Relaxed structures from a DFT study of SiH2(NHtBu)2 adsorbed on Si0.5Ge0.5(100), with OH on each dimer's Si and H on its Ge, on alternate sides of the row

They can include metastable forms and reference structures, such as a clean host or a free molecule. Learned potentials proposed many of the starting structures, and made any amorphous part.

A slab (C8Ge56H70N2O8Si57), relaxed in r2SCAN+rVV10 with the first 64 atoms held:
201
Lattice="15.6507 0 0 0 15.6507 0 0 0 35" pbc="T T F"
H 3.106 1.932 5.044
H 12.511 1.949 5.015
H 0.802 1.977 5.049
H 4.72 1.985 5.044
H 7.021 1.953 5.046
H 8.6 1.961 5.017
H 10.97 1.971 5.021
H 14.876 1.952 5.017
H 0.786 5.855 5
H 3.148 5.877 5.029
H 4.722 5.863 5.037
H 7.016 5.871 5.036
H 8.607 5.855 5.006
H 10.966 5.875 5.018
H 12.543 5.861 5.042
H 14.841 5.87 5.036
H 0.775 9.786 5.017
H 3.144 9.796 5.021
H 4.685 9.774 5.015
H 7.051 9.777 5.017
H 8.627 9.803 5.049
H 10.931 9.757 5.044
H 12.545 9.81 5.044
H 14.847 9.778 5.046
H 0.782 13.68 5.006
H 3.14 13.701 5.018
H 4.718 13.687 5.042
H 7.015 13.696 5.036
H 8.612 13.68 5
H 10.973 13.703 5.029
H 12.547 13.688 5.037
H 14.841 13.697 5.036
Si 1.956 1.956 5.959
Si 5.869 1.956 5.959
Ge 9.782 1.956 5.959
Ge 13.694 1.956 5.959
Ge 1.956 5.869 5.959
Si 5.869 5.869 5.959
Ge 9.782 5.869 5.959
Si 13.694 5.869 5.959
Ge 1.956 9.782 5.959
Ge 5.869 9.782 5.959
Si 9.782 9.782 5.959
Si 13.694 9.782 5.959
Ge 1.956 13.694 5.959
Si 5.869 13.694 5.959
Ge 9.782 13.694 5.959
Si 13.694 13.694 5.959
Ge 1.956 0 7.343
Si 5.869 0 7.343
Si 9.782 0 7.343
Si 13.694 0 7.343
Si 1.956 3.913 7.343
Ge 5.869 3.913 7.343
Ge 9.782 3.913 7.343
Ge 13.694 3.913 7.343
Si 1.956 7.825 7.343
Si 5.869 7.825 7.343
Ge 9.782 7.825 7.343
Si 13.694 7.825 7.343
Ge 1.956 11.738 7.343
Ge 5.869 11.738 7.343
Si 9.782 11.738 7.343
Ge 13.694 11.738 7.343
Ge 7.826 0.006 8.718
Ge 0.027 3.92 8.746
Si 11.739 3.933 8.714
Si 3.888 3.958 8.707
Ge 0.002 7.83 8.725
Si 3.913 7.764 8.677
Si 11.764 7.794 8.686
Ge 7.853 11.744 8.739
Si 3.912 11.756 8.717
Si 11.716 11.787 8.704
Si 3.938 15.619 8.69
Si 11.738 15.589 8.673
Ge 7.823 3.959 8.785
Ge 7.795 7.793 8.761
Ge 15.647 11.782 8.788
Ge 15.622 15.626 8.765
Ge 11.756 1.926 9.986
Ge 3.929 1.951 9.998
Ge 3.928 9.751 9.996
Ge 11.759 9.779 9.988
Si 7.81 1.966 10.057
Si 15.636 1.959 10.073
Si 3.936 5.87 10.137
Si 7.806 9.78 10.058
Si 15.633 9.79 10.069
Si 11.765 13.698 10.134
Si 7.791 5.883 10.229
Ge 11.749 5.873 10.159
Ge 15.647 5.879 10.224
Ge 3.926 13.695 10.165
Ge 7.823 13.703 10.208
Si 15.615 13.711 10.227
Ge 1.951 1.933 11.406
Si 5.882 1.945 11.352
Ge 9.774 1.947 11.376
Si 13.695 1.961 11.358
Ge 9.773 9.75 11.375
Ge 1.946 9.767 11.395
Si 5.876 9.79 11.358
Si 13.698 9.776 11.359
Ge 2.018 5.867 11.63
Si 5.842 5.89 11.576
Ge 9.757 5.897 11.634
Si 13.68 5.877 11.619
Ge 1.926 13.729 11.634
Si 5.869 13.685 11.614
Ge 9.838 13.7 11.612
Si 13.669 13.73 11.579
Si 5.895 0.091 12.802
Si 13.703 0.119 12.832
Si 13.667 3.818 12.81
Si 5.886 7.937 12.814
Si 13.691 7.933 12.824
Si 5.868 11.634 12.829
Si 1.917 0.098 12.943
Ge 5.849 3.818 12.861
Ge 9.81 3.815 12.939
Si 9.772 7.932 12.921
Ge 1.984 11.65 12.944
Ge 9.801 11.629 12.927
Ge 13.67 11.659 12.857
Ge 9.79 0.096 12.961
Ge 2.005 3.811 12.977
Ge 1.953 7.913 12.988
Ge 3.948 0.693 14.061
Si 7.776 0.671 14.114
Si 15.595 0.7 14.12
Si 11.81 3.232 14.118
Ge 15.579 3.16 14.079
Si 7.805 8.495 14.081
Si 15.577 8.515 14.124
Ge 3.994 8.608 14.144
Ge 11.757 8.557 14.114
Ge 7.774 10.962 14.12
Si 11.762 11.015 14.141
Si 3.992 11.065 14.113
Ge 11.809 0.774 14.157
Si 3.975 3.137 14.181
Ge 7.805 3.133 14.157
Ge 15.625 10.973 14.157
H 4.079 0.135 15.501
H 15.443 3.692 15.525
H 11.819 7.996 15.549
O 7.774 0.014 15.639
H 11.867 0.232 15.593
H 7.763 3.658 15.604
O 11.957 3.91 15.626
O 7.822 7.845 15.61
H 4.091 8.085 15.593
H 7.734 11.49 15.566
H 15.575 11.488 15.608
O 4.14 11.713 15.635
O 15.43 0.173 15.665
O 4.165 3.6 15.741
O 15.513 7.902 15.668
O 11.886 11.634 15.674
H 14.633 7.836 16.05
H 6.975 7.811 16.064
H 3.324 11.844 16.126
H 6.923 15.636 16.086
H 11.198 3.826 16.21
H 2.914 5.647 16.204
H 11.077 11.677 16.19
H 0.519 0.393 16.291
H 1.144 5.756 16.317
H 2.698 13.993 16.27
H 3.405 3.431 16.364
H 0.942 13.887 16.488
H 1.29 3.499 16.644
H 2.689 0.762 16.847
C 2.077 5.812 16.883
C 1.9 13.857 17.005
H 2.15 6.825 17.28
N 1.958 3.426 17.413
N 1.887 0.627 17.46
H 2.009 12.87 17.467
C 2.089 4.797 18.023
H 4.251 4.688 18.098
C 1.984 14.928 18.096
H 4.151 14.9 18.138
Si 1.543 2.052 18.407
H 15.618 4.986 18.444
H 15.514 14.901 18.548
H 0.105 2.008 18.767
C 3.416 4.878 18.773
C 3.316 14.791 18.835
C 0.921 5.086 18.968
C 0.815 14.756 19.062
H 3.536 5.876 19.198
H 3.398 13.808 19.304
H 0.99 6.103 19.359
H 0.831 13.749 19.482
H 3.459 4.159 19.593
H 3.416 15.549 19.613
H 2.328 2.142 19.665
H 0.918 4.401 19.821
H 0.874 15.46 19.896

A slab (C8Ge56H70N2O8Si57), relaxed in r2SCAN+rVV10 with the first 64 atoms held:
201
Lattice="15.6507 0 0 0 15.6507 0 0 0 35" pbc="T T F"
H 3.106 1.932 5.044
H 12.511 1.949 5.015
H 0.802 1.977 5.049
H 4.72 1.985 5.044
H 7.021 1.953 5.046
H 8.6 1.961 5.017
H 10.97 1.971 5.021
H 14.876 1.952 5.017
H 0.786 5.855 5
H 3.148 5.877 5.029
H 4.722 5.863 5.037
H 7.016 5.871 5.036
H 8.607 5.855 5.006
H 10.966 5.875 5.018
H 12.543 5.861 5.042
H 14.841 5.87 5.036
H 0.775 9.786 5.017
H 3.144 9.796 5.021
H 4.685 9.774 5.015
H 7.051 9.777 5.017
H 8.627 9.803 5.049
H 10.931 9.757 5.044
H 12.545 9.81 5.044
H 14.847 9.778 5.046
H 0.782 13.68 5.006
H 3.14 13.701 5.018
H 4.718 13.687 5.042
H 7.015 13.696 5.036
H 8.612 13.68 5
H 10.973 13.703 5.029
H 12.547 13.688 5.037
H 14.841 13.697 5.036
Si 1.956 1.956 5.959
Si 5.869 1.956 5.959
Ge 9.782 1.956 5.959
Ge 13.694 1.956 5.959
Ge 1.956 5.869 5.959
Si 5.869 5.869 5.959
Ge 9.782 5.869 5.959
Si 13.694 5.869 5.959
Ge 1.956 9.782 5.959
Ge 5.869 9.782 5.959
Si 9.782 9.782 5.959
Si 13.694 9.782 5.959
Ge 1.956 13.694 5.959
Si 5.869 13.694 5.959
Ge 9.782 13.694 5.959
Si 13.694 13.694 5.959
Ge 1.956 0 7.343
Si 5.869 0 7.343
Si 9.782 0 7.343
Si 13.694 0 7.343
Si 1.956 3.913 7.343
Ge 5.869 3.913 7.343
Ge 9.782 3.913 7.343
Ge 13.694 3.913 7.343
Si 1.956 7.825 7.343
Si 5.869 7.825 7.343
Ge 9.782 7.825 7.343
Si 13.694 7.825 7.343
Ge 1.956 11.738 7.343
Ge 5.869 11.738 7.343
Si 9.782 11.738 7.343
Ge 13.694 11.738 7.343
Ge 7.826 0.01 8.722
Ge 0.024 3.923 8.745
Si 11.741 3.933 8.719
Si 3.89 3.958 8.703
Si 3.915 7.763 8.675
Si 11.766 7.787 8.693
Ge 15.649 7.826 8.725
Ge 7.849 11.747 8.737
Si 3.916 11.758 8.713
Si 11.718 11.78 8.704
Si 3.94 15.616 8.686
Si 11.738 15.595 8.677
Ge 7.822 3.956 8.787
Ge 7.796 7.792 8.764
Ge 15.647 11.779 8.784
Ge 15.619 15.627 8.761
Ge 3.931 1.948 9.988
Ge 11.756 1.932 10
Ge 3.941 9.754 9.986
Ge 11.772 9.773 9.996
Si 7.807 1.967 10.071
Si 15.623 1.961 10.066
Si 3.939 5.868 10.132
Si 7.801 9.784 10.054
Si 15.633 9.787 10.063
Si 11.764 13.694 10.125
Si 7.796 5.879 10.234
Ge 11.76 5.866 10.178
Ge 15.632 5.877 10.229
Ge 3.93 13.694 10.162
Ge 7.808 13.705 10.209
Si 15.624 13.71 10.215
Ge 1.945 1.926 11.376
Si 5.87 1.937 11.358
Ge 9.773 1.963 11.395
Si 13.695 1.98 11.376
Ge 1.956 9.776 11.366
Si 5.878 9.791 11.366
Ge 9.772 9.766 11.362
Si 13.713 9.758 11.376
Ge 2.011 5.871 11.611
Si 5.844 5.892 11.576
Ge 9.762 5.878 11.647
Ge 1.934 13.728 11.626
Si 5.859 13.69 11.629
Ge 9.83 13.694 11.593
Si 13.678 13.719 11.553
Si 13.682 5.86 11.661
Si 5.868 0.096 12.83
Si 13.723 0.102 12.799
Si 5.888 7.936 12.822
Si 5.863 11.635 12.841
Ge 13.675 11.662 12.849
Si 1.947 0.106 12.921
Ge 9.772 0.08 12.942
Ge 1.971 3.803 12.932
Ge 5.843 3.818 12.851
Si 13.656 3.804 12.886
Ge 1.963 7.926 12.944
Si 9.763 7.938 12.892
Si 13.728 7.921 12.869
Ge 1.986 11.646 12.924
Ge 9.792 11.64 12.929
Ge 9.819 3.81 13
Ge 3.931 0.726 14.116
Si 7.769 0.658 14.117
Ge 11.814 0.705 14.116
Si 15.631 0.671 14.08
Ge 15.595 3.137 14.126
Si 3.935 3.185 14.137
Si 7.814 8.499 14.077
Ge 3.986 8.602 14.137
Ge 11.751 8.58 14.06
Ge 7.773 10.966 14.131
Si 11.756 11.007 14.126
Ge 15.632 10.977 14.146
Si 3.979 11.061 14.114
Ge 7.783 3.118 14.162
Si 11.798 3.141 14.205
Si 15.638 8.514 14.156
H 11.723 8.116 15.526
O 15.647 0.026 15.612
H 11.887 0.14 15.55
H 3.984 0.167 15.551
H 7.675 3.618 15.61
H 15.577 3.642 15.583
O 7.869 7.823 15.601
H 4.05 8.062 15.581
H 7.739 11.49 15.576
H 15.6 11.532 15.585
O 4.096 11.718 15.634
O 7.786 15.646 15.638
O 4.062 3.813 15.669
H 13.508 6.047 15.658
O 0.1 7.916 15.677
O 11.812 11.403 15.741
O 11.844 3.45 15.81
H 11.677 12.329 15.963
H 14.846 0.154 16.128
H 7.035 7.801 16.08
H 6.937 15.578 16.083
H 3.259 3.813 16.196
H 11.644 4.347 16.192
H 3.287 11.737 16.152
H 10.943 6.38 16.267
H 14.957 7.956 16.273
H 8.805 5.474 16.774
N 11.414 5.891 17.024
Si 13.113 6.268 17.071
H 13.021 8.601 17.15
H 9.57 3.949 17.258
N 13.639 7.875 17.501
C 9.262 4.936 17.608
H 15.539 9.776 17.595
H 9.503 7.636 17.844
H 13.792 5.312 17.967
C 10.458 5.717 18.148
H 13.983 10.426 18.133
H 0.546 7.397 18.163
H 8.503 4.808 18.383
C 14.821 9.784 18.417
C 9.988 7.083 18.652
C 14.337 8.366 18.723
H 11.503 3.969 18.882
C 15.535 7.47 19.028
H 10.829 7.672 19.02
C 11.132 4.924 19.26
H 15.221 6.465 19.313
H 15.3 10.22 19.295
H 9.267 6.968 19.465
H 11.971 5.47 19.696
H 12.543 9.056 19.734
H 0.449 7.892 19.861
C 13.393 8.398 19.925
H 10.415 4.727 20.058
H 13.012 7.4 20.149
H 13.915 8.765 20.812

A slab (C8Ge56H70N2O8Si57), relaxed in r2SCAN+rVV10 with the first 64 atoms held:
201
Lattice="15.6507 0 0 0 15.6507 0 0 0 35" pbc="T T F"
H 3.106 1.932 5.044
H 12.511 1.949 5.015
H 0.802 1.977 5.049
H 4.72 1.985 5.044
H 7.021 1.953 5.046
H 8.6 1.961 5.017
H 10.97 1.971 5.021
H 14.876 1.952 5.017
H 0.786 5.855 5
H 3.148 5.877 5.029
H 4.722 5.863 5.037
H 7.016 5.871 5.036
H 8.607 5.855 5.006
H 10.966 5.875 5.018
H 12.543 5.861 5.042
H 14.841 5.87 5.036
H 0.775 9.786 5.017
H 3.144 9.796 5.021
H 4.685 9.774 5.015
H 7.051 9.777 5.017
H 8.627 9.803 5.049
H 10.931 9.757 5.044
H 12.545 9.81 5.044
H 14.847 9.778 5.046
H 0.782 13.68 5.006
H 3.14 13.701 5.018
H 4.718 13.687 5.042
H 7.015 13.696 5.036
H 8.612 13.68 5
H 10.973 13.703 5.029
H 12.547 13.688 5.037
H 14.841 13.697 5.036
Si 1.956 1.956 5.959
Si 5.869 1.956 5.959
Ge 9.782 1.956 5.959
Ge 13.694 1.956 5.959
Ge 1.956 5.869 5.959
Si 5.869 5.869 5.959
Ge 9.782 5.869 5.959
Si 13.694 5.869 5.959
Ge 1.956 9.782 5.959
Ge 5.869 9.782 5.959
Si 9.782 9.782 5.959
Si 13.694 9.782 5.959
Ge 1.956 13.694 5.959
Si 5.869 13.694 5.959
Ge 9.782 13.694 5.959
Si 13.694 13.694 5.959
Ge 1.956 0 7.343
Si 5.869 0 7.343
Si 9.782 0 7.343
Si 13.694 0 7.343
Si 1.956 3.913 7.343
Ge 5.869 3.913 7.343
Ge 9.782 3.913 7.343
Ge 13.694 3.913 7.343
Si 1.956 7.825 7.343
Si 5.869 7.825 7.343
Ge 9.782 7.825 7.343
Si 13.694 7.825 7.343
Ge 1.956 11.738 7.343
Ge 5.869 11.738 7.343
Si 9.782 11.738 7.343
Ge 13.694 11.738 7.343
Ge 7.827 0.007 8.724
Ge 0.026 3.922 8.742
Si 11.739 3.935 8.719
Si 3.89 3.958 8.703
Ge -0.001 7.832 8.721
Si 3.914 7.764 8.672
Si 11.765 7.793 8.692
Ge 7.853 11.748 8.743
Si 3.912 11.762 8.712
Si 11.714 11.781 8.707
Si 3.94 15.619 8.687
Si 11.739 15.59 8.677
Ge 7.823 3.958 8.788
Ge 7.795 7.798 8.763
Ge 15.647 11.781 8.787
Ge 15.62 15.62 8.76
Ge 11.758 1.929 9.991
Ge 3.94 1.951 9.992
Ge 3.927 9.755 9.979
Ge 11.754 9.774 10
Si 7.811 1.967 10.069
Si 15.634 1.955 10.056
Si 3.936 5.869 10.13
Si 7.809 9.784 10.064
Si 15.624 9.789 10.065
Si 11.763 13.694 10.134
Si 7.797 5.886 10.229
Ge 11.752 5.873 10.173
Ge 15.641 5.882 10.216
Ge 3.931 13.698 10.162
Ge 7.82 13.707 10.22
Si 15.615 13.709 10.225
Si 5.867 9.808 11.346
Ge 1.951 1.923 11.374
Si 5.88 1.946 11.365
Ge 9.778 1.95 11.389
Si 13.705 1.965 11.355
Ge 1.946 9.763 11.371
Ge 9.77 9.752 11.396
Si 13.698 9.773 11.368
Ge 2.011 5.874 11.612
Si 5.843 5.895 11.566
Ge 9.756 5.905 11.649
Si 13.69 5.875 11.633
Ge 1.933 13.726 11.624
Si 5.861 13.698 11.627
Ge 9.84 13.689 11.62
Si 13.669 13.714 11.575
Si 5.877 0.103 12.835
Si 13.711 0.111 12.81
Si 13.691 3.809 12.826
Si 13.695 7.933 12.84
Si 5.872 7.95 12.784
Si 5.86 11.643 12.832
Si 1.948 0.105 12.921
Ge 1.982 3.802 12.928
Ge 5.855 3.83 12.862
Ge 1.986 11.64 12.916
Ge 13.646 11.651 12.873
Ge 9.787 0.088 12.965
Ge 9.816 3.821 12.956
Ge 1.942 7.917 12.971
Si 9.767 7.934 12.954
Ge 9.814 11.627 12.954
Ge 3.934 0.725 14.114
Si 7.776 0.67 14.129
Si 15.629 0.665 14.079
Ge 11.818 0.77 14.141
Ge 15.601 3.135 14.113
Si 3.945 3.182 14.14
Si 11.827 3.225 14.12
Si 7.769 8.524 14.06
Ge 11.765 8.548 14.137
Si 15.581 8.547 14.139
Ge 3.986 8.607 14.127
Ge 7.77 10.986 14.122
Ge 15.633 10.995 14.144
Si 3.98 11.065 14.108
Ge 7.806 3.133 14.168
Si 11.752 11.009 14.211
O 15.641 0.019 15.609
H 3.986 0.171 15.553
H 11.901 0.229 15.583
H 7.752 3.658 15.615
H 15.561 3.666 15.561
O 12.005 3.864 15.641
O 7.653 7.888 15.606
H 11.837 7.948 15.551
H 4.087 8.066 15.571
H 7.706 11.49 15.571
H 15.644 11.528 15.586
O 4.098 11.723 15.628
O 7.778 0.027 15.657
O 4.078 3.804 15.673
O 15.492 8.069 15.732
O 11.793 11.614 15.721
H 15.348 7.13 15.884
H 6.753 7.833 15.944
H 11.204 4.022 16.148
H 6.92 15.53 16.064
H 14.79 15.626 16.055
H 3.298 11.711 16.161
H 3.35 3.623 16.274
H 10.624 6.021 16.464
H 11.822 10.998 16.519
H 8.875 5.912 16.7
H 9.044 8.237 17.017
C 9.84 5.85 17.205
H 13.897 11.749 17.162
H 9.939 4.845 17.629
H 12.397 9.24 17.63
N 9.789 8.225 17.707
H 14.581 10.217 17.724
H 9.384 10.757 17.711
N 11.923 10.078 17.956
C 14.112 11.15 18.048
C 9.941 6.896 18.317
H 12.108 6.919 18.256
H 11.868 12.725 18.254
Si 10.244 9.734 18.352
H 14.829 11.692 18.669
C 12.831 10.871 18.83
H 7.854 6.733 18.875
C 11.308 6.796 18.99
C 12.134 12.188 19.167
C 8.835 6.652 19.35
H 11.427 5.82 19.464
H 8.918 5.657 19.795
H 11.425 7.557 19.766
H 10.074 9.819 19.832
H 11.225 12.022 19.751
H 12.797 12.819 19.761
H 13.66 9.154 19.863
H 8.889 7.393 20.149
C 13.171 10.1 20.108
H 12.274 9.884 20.691
H 13.853 10.678 20.736

A slab (C8Ge56H70N2O8Si57), relaxed in r2SCAN+rVV10 with the first 64 atoms held:
201
Lattice="15.6507 0 0 0 15.6507 0 0 0 35" pbc="T T F"
H 3.106 1.932 5.044
H 12.511 1.949 5.015
H 0.802 1.977 5.049
H 4.72 1.985 5.044
H 7.021 1.953 5.046
H 8.6 1.961 5.017
H 10.97 1.971 5.021
H 14.876 1.952 5.017
H 0.786 5.855 5
H 3.148 5.877 5.029
H 4.722 5.863 5.037
H 7.016 5.871 5.036
H 8.607 5.855 5.006
H 10.966 5.875 5.018
H 12.543 5.861 5.042
H 14.841 5.87 5.036
H 0.775 9.786 5.017
H 3.144 9.796 5.021
H 4.685 9.774 5.015
H 7.051 9.777 5.017
H 8.627 9.803 5.049
H 10.931 9.757 5.044
H 12.545 9.81 5.044
H 14.847 9.778 5.046
H 0.782 13.68 5.006
H 3.14 13.701 5.018
H 4.718 13.687 5.042
H 7.015 13.696 5.036
H 8.612 13.68 5
H 10.973 13.703 5.029
H 12.547 13.688 5.037
H 14.841 13.697 5.036
Si 1.956 1.956 5.959
Si 5.869 1.956 5.959
Ge 9.782 1.956 5.959
Ge 13.694 1.956 5.959
Ge 1.956 5.869 5.959
Si 5.869 5.869 5.959
Ge 9.782 5.869 5.959
Si 13.694 5.869 5.959
Ge 1.956 9.782 5.959
Ge 5.869 9.782 5.959
Si 9.782 9.782 5.959
Si 13.694 9.782 5.959
Ge 1.956 13.694 5.959
Si 5.869 13.694 5.959
Ge 9.782 13.694 5.959
Si 13.694 13.694 5.959
Ge 1.956 0 7.343
Si 5.869 0 7.343
Si 9.782 0 7.343
Si 13.694 0 7.343
Si 1.956 3.913 7.343
Ge 5.869 3.913 7.343
Ge 9.782 3.913 7.343
Ge 13.694 3.913 7.343
Si 1.956 7.825 7.343
Si 5.869 7.825 7.343
Ge 9.782 7.825 7.343
Si 13.694 7.825 7.343
Ge 1.956 11.738 7.343
Ge 5.869 11.738 7.343
Si 9.782 11.738 7.343
Ge 13.694 11.738 7.343
Ge 7.826 0.006 8.719
Ge 0.027 3.92 8.746
Si 11.739 3.932 8.714
Si 3.888 3.958 8.707
Ge 0.002 7.83 8.725
Si 3.913 7.763 8.677
Si 11.764 7.794 8.686
Ge 7.853 11.743 8.739
Si 3.912 11.756 8.717
Si 11.716 11.787 8.703
Si 3.938 15.619 8.69
Si 11.738 15.588 8.673
Ge 7.823 3.958 8.785
Ge 7.795 7.793 8.761
Ge 15.647 11.782 8.788
Ge 15.622 15.625 8.765
Ge 11.755 1.925 9.984
Ge 3.929 1.951 9.998
Ge 3.928 9.751 9.996
Ge 11.759 9.778 9.987
Si 7.809 1.966 10.059
Si 15.637 1.959 10.073
Si 3.936 5.869 10.137
Si 7.806 9.779 10.058
Si 15.633 9.79 10.069
Si 11.764 13.697 10.133
Si 7.79 5.883 10.229
Ge 11.748 5.872 10.158
Ge 15.647 5.878 10.224
Ge 3.926 13.694 10.165
Ge 7.822 13.703 10.208
Si 15.615 13.71 10.226
Ge 1.951 1.933 11.406
Si 5.881 1.945 11.354
Ge 9.774 1.947 11.376
Si 13.693 1.96 11.355
Ge 9.773 9.749 11.374
Ge 1.946 9.766 11.395
Si 5.876 9.789 11.358
Si 13.698 9.775 11.358
Ge 2.017 5.866 11.631
Si 5.841 5.889 11.577
Ge 9.756 5.897 11.634
Si 13.679 5.877 11.617
Ge 1.927 13.727 11.634
Si 5.868 13.684 11.614
Ge 9.837 13.7 11.611
Si 13.668 13.729 11.577
Si 5.894 0.09 12.803
Si 13.701 0.118 12.828
Si 13.664 3.817 12.806
Si 5.886 7.936 12.814
Si 13.691 7.932 12.823
Si 5.869 11.633 12.829
Si 1.917 0.097 12.941
Ge 5.846 3.817 12.864
Ge 9.809 3.815 12.939
Si 9.772 7.931 12.921
Ge 1.985 11.649 12.945
Ge 9.8 11.628 12.927
Ge 13.669 11.658 12.856
Ge 9.789 0.095 12.961
Ge 2.003 3.81 12.98
Ge 1.952 7.911 12.988
Ge 3.947 0.692 14.063
Si 7.775 0.67 14.114
Si 15.593 0.696 14.114
Si 11.81 3.231 14.117
Ge 15.574 3.156 14.075
Si 7.804 8.495 14.081
Si 15.576 8.515 14.124
Ge 3.994 8.605 14.143
Ge 11.757 8.556 14.114
Ge 7.774 10.962 14.119
Si 11.761 11.014 14.141
Si 3.994 11.061 14.112
Ge 11.809 0.774 14.156
Si 3.973 3.136 14.186
Ge 7.805 3.132 14.158
Ge 15.624 10.972 14.156
H 4.079 0.136 15.504
H 15.431 3.687 15.52
H 11.819 7.995 15.549
O 7.772 0.013 15.639
H 11.868 0.231 15.591
H 7.764 3.656 15.605
O 11.959 3.91 15.625
O 7.822 7.845 15.61
H 4.089 8.081 15.592
H 7.734 11.489 15.566
H 15.573 11.486 15.608
O 4.146 11.705 15.635
O 15.429 0.163 15.657
O 4.161 3.595 15.749
O 15.511 7.903 15.668
O 11.886 11.633 15.674
H 14.629 7.836 16.048
H 6.976 7.812 16.065
H 3.331 11.816 16.134
H 6.919 15.627 16.081
H 11.201 3.827 16.209
H 2.918 5.631 16.225
H 11.077 11.674 16.191
H 0.523 0.378 16.28
H 1.143 5.714 16.258
H 2.788 13.98 16.32
H 3.403 3.42 16.37
H 1.018 13.879 16.384
H 1.284 3.46 16.613
H 2.692 0.732 16.879
C 2.048 5.784 16.865
C 1.929 13.839 16.981
H 2.085 6.8 17.262
N 1.929 3.398 17.402
H 1.995 12.846 17.439
N 1.867 0.601 17.46
C 2.023 4.773 18.009
C 1.92 14.896 18.089
H 4.18 4.679 18.172
H 15.535 4.95 18.338
H 4.078 14.885 18.305
Si 1.484 2.027 18.388
H 15.421 14.853 18.37
H 0.033 1.979 18.692
C 3.317 4.868 18.812
C 0.813 5.056 18.903
C 3.191 14.754 18.93
C 0.679 14.708 18.957
H 3.413 5.87 19.235
H 0.86 6.073 19.296
H 0.668 13.697 19.367
H 3.243 13.762 19.384
H 3.33 4.153 19.637
H 2.22 2.125 19.675
H 3.22 15.497 19.729
H 0.776 4.372 19.756
H 0.666 15.404 19.8
